When CH3CH(CH3)NC(CH2)NCH(CH3)CH3* → CH3CH(CH3)NC(CH2)NC(CH3)CH3* + H*, Al/Cu-terminated η2-CuAl(001), axes b < c < a is calculated with harmonic transition-state theory on optB88-vdW//rev-vdW-DF2 (remark: the same calculation in rev-vdW-DF2 missed its lab check on barriers), the log10 of the forward rate coefficient in s⁻¹ at 200 °C is 2.3, the log10 of the forward rate coefficient in s⁻¹ at 300 °C is 4.3, the log10 of the forward rate coefficient in s⁻¹ at 400 °C is 5.7 and the log10 of the reverse rate coefficient in s⁻¹ per surface site at 300 °C, for unit coverages of the reacting species is 7.2.
When the reaction HfH2* + F* + H2(g) → HfH3* + HF(g) at a top Hf atom (originally bonded to 6 F) on (-111) surface of HfF4 (1.78 nm² cell) is calculated with HSE06-D3(BJ)//r²SCAN+rVV10 (remark: not checked against measurements), the ΔE_uptake of the ligand is 1.79 eV.
We ran DFT-r2SCAN on a Zn atom (bonded to 4 O; to 5 O without the defect; 3.02 Å from the defect) at an O vacancy (charge +2; the missing O was bonded to 2 In and 2 Zn; nearest metals In at 2.3 Å, In at 2.6 Å, Zn at 2.7 Å, Zn at 3.0 Å and Zn at 3.1 Å) in a-InGaZnO (In:Ga:Zn = 2:1:3) (remark: not checked against measurements; a learned potential made the glass; without the cell's charged background, about 0.2 eV higher per unit of positive charge; with the core hole its sign may differ) and found that its initial-state Zn 1s core-level binding energy shift relative to the Zn average in the defect-free film is 0.39 eV and its Zn 1s binding energy shift in the initial-state approximation, relative to the same atom without the defect is 0.37 eV.
When an O atom (neighbours Zn at 1.95 Å (which has 4 O), In at 2.18 Å (5 O), In at 2.20 Å (4 O), In at 2.20 Å (5 O); 2.47 Å from the defect) at interstitial H (charge -1; as H on metal; nearest metals In at 1.9 Å, In at 2.0 Å, Zn at 2.5 Å, In at 3.0 Å and In at 3.6 Å) in a-InGaZnO (In:Ga:Zn = 10:1:1) is calculated with LAK ΔSCF on r²SCAN geometries (remark: not checked against measurements; a learned potential made the glass; usually not the lowest form at this charge; without the cell's charged background, about 0.2 eV higher per unit of positive charge), the core-electron binding energy shift ΔCEBE of O 1s from the O mean in the defect-free film is -0.29 eV.
When NH3 on NH/Ru(10-15) at a precoverage of 8.9 NH/nm² (1.35 nm² cell) is calculated with RPBE//rev-vdW-DF2 (remark: the same calculation in rev-vdW-DF2 missed its lab check on clean surfaces), the adsorption energy, with more negative values meaning stronger binding is 0.00 eV and the E_ads − E_ads(clean surface), positive if weaker is 0.85 eV.
We ran DFT-HSE06 on O-site Se in monoclinic HfO2 (charge +1, spin 1/2, on the O site with 3 Hf at a mean 2.08 Å, about C1 symmetry, nucleus: Se with 2 O at 2.44 to 2.55 Å and 4 Hf at 2.49 to 2.91 Å, part of the defect and with the most spin) (remark: this charge is never the stable one) and found that its Voronoi atomic spin population ρ is 0.541 electrons, its l = 0 projected spin population in the atom's PAW sphere is 0.008 electrons, its p contribution to the site's PAW-sphere spin magnetisation is 0.387 electrons and its atomic d spin population ρ_d (PAW sphere) is 0.005 electrons.
We ran PBEsol ΔSCF on r²SCAN geometries on F on N's site next to Zn on Ga's site in wurtzite GaN [P63mc] (charge +1, atom: Zn with 3 N at 1.94 to 1.95 Å and 1 F at 2.43 Å, part of the defect) (remark: such values missed their lab check, which had only other elements) and found that its ΔE_B(Zn 2p) relative to Zn_Ga (q = -1) is 1.50 eV.
We ran rev-vdW-DF2 on the reaction AlH3(N(CH3)3)* → AlH3* + N(CH3)3* on Al/Ni-terminated NiAl(110) precovered with 1.2 iPr-dad per nm² (1.64 nm² cell, iPr-dad: 1,4-diisopropyl-1,4-diazabutadiene) (remark: the barrier may be too high, as the path starts above the reactants' lowest state) and found that its transition-state Al–N bond length for the bond being broken is 3.42 angstrom, its transition-state imaginary-mode wavenumber with immobile slab atoms, sign dropped is 10 cm-1, its net QTAIM charge on the adsorbate in the transition state is -0.02 e and its ZPE difference between transition state and initial state is -0.11 eV.
When the aqueous oxidation of the Si-Si bond of SiF3-SiH2F (a cluster model of silicon) by HO2⁻ (3 further explicit waters, etchant at 1 mol/L, multistep oxidation) is calculated with DLPNO-CCSD(T)/CBS//B3LYP-D4 plus ωB97M-V/SMD solvation (remark: this method missed its lab check), the relative Gibbs energy of the post-reaction complex (25 °C, separated reactants as zero) is -660.7 kJ/mol.
We ran PBEsol on r²SCAN geometries on Si-site Zr in hexagonal NbSi2 [P6222, no. 180] (remark: not checked against measurements) and found that its Zr impurity formation energy, referenced to bulk Zr and bulk Si is 2.05 eV.
When intergranular diffusion of O along the Σ9 (221)[1-10] symmetric tilt boundary in fcc Au is calculated with DFT-PBEsol (remark: the same calculation in r2SCAN missed its lab check), the total activation energy for diffusion along [1-10] is 0.07 eV, the total activation energy for diffusion along [11-4] is 0.74 eV, the minimum activation energy over directions, referenced to bulk diffusion is -0.55 eV and the Q_gb − Q_v + E_seg (minimum over directions, E_seg < 0 for segregation) is -1.11 eV.
We ran PBEsol on r²SCAN geometries on interstitial N (in the electrode's outer plane that the polarization points towards; nearest its centre are N at 0.0 Å, W at 1.9 Å and W at 2.0 Å) in a stack of orthorhombic Hf0.5Zr0.5O2 between W(001) electrodes with 6.0 more O per nm² (remark: atoms' shifts narrowly missed their lab check; one small model of the interface; the stack has a lower, rebuilt form; atoms move off their sites) and found that its defect-induced initial-state O 1s CLS of a single atom at 3.2 Å from the centre of the defect is 0.21 eV, its defect-induced initial-state O 1s CLS of a single atom at 3.3 Å from the centre of the defect is -0.01 eV, its defect-induced W 4f core-level binding energy shift (initial-state approximation, mean of 2 atoms at 3.5 Å from the defect centre, lower-valued of 2 groups there) is -0.04 eV, its defect-induced initial-state W 4f binding-energy shift averaged over 2 atoms 3.5 Å from the defect center (higher-valued of 2 site types at that distance) is 0.05 eV, its defect-induced initial-state W 4f binding-energy shift averaged over 2 atoms 3.6 Å from the defect center is 0.03 eV and its defect-induced initial-state O 1s CLS of a single atom at 3.7 Å from the centre of the defect is 0.05 eV.